Computed values

When an inhibitor layer of 1,3-diisopropylimidazol-2-ylidene (bound by IiPr → C9H15N2* + ½ H2) on bare TiN(100) surface (simulation cell cross-section 1.78 nm²) is calculated with r2SCAN+rVV10 (remark: this method missed its lab check on layers' densities and losses; its electronic state is in doubt), the reaction energy per added molecule (from 0 to 0.6 per nm²) is -1.55 eV.
When an inhibitor layer of aniline (bound by aniline + OH* → C6H6N* + H2O) on hydroxylated monoclinic HfO2(-111), with 2.3 terminal OH and 2.3 bridging OH per nm² (1.31 nm² cell) is calculated with optB88-vdW//r2SCAN+rVV10 (remark: r2SCAN+rVV10 missed its lab check on layers' densities and losses), the reaction energy per added molecule (from 0 to 0.8 per nm²) is 0.12 eV.